formula, symmetry, functional, net magnetic moment μ [μB/atom]
GaAlS3, Cc, HSE06+D3, 0.00
2H-molybdenum ditelluride, -, r2SCAN+D4, 0.00